First-principles data

Compound, Symmetry, System, Theory, Remark, Energy of substitution [eV]
PtIrTi2Si4, No. 6, "Zr_Ti defect (site 2 of 2), 1 in 8", r2SCAN meta-GGA, doubtful: it includes the strain energy of another functional's geometry, 0.09